Computed values

| Compound | Space group | Theory | Volume [Å³ per atom] |
|---|---|---|---|
| SnPtSe | P2_13, No. 198 | r2SCAN+rVV10 | 20.8 |
| AlInLiGeSb | R3m, No. 160 | r2SCAN+rVV10 | 24.3 |
| Al2OSe2 | P-3m1, No. 164 | HSE06 hybrid DFT | 23.9 |
| La3Li2Se4 | R-3m, No. 166 | r2SCAN+rVV10 | 24.8 |